| Crystal | Symmetry | Functional | Remark | E_mix (ref. ZrO2 and TiO2, both P42/nmc) [meV per atom] |
|---|---|---|---|---|
| tetragonal O8TiZr3 | I-42m, no. 121 | DFT-PBEsol | doubtful: the cell and its end members may not have kept one structure | -23.61 |
| tetragonal O4TiZr | I41/a, no. 88 | PET-OMAD-S (machine-learned potential) | doubtful: the cell and its end members may not have kept one structure | -53.80 |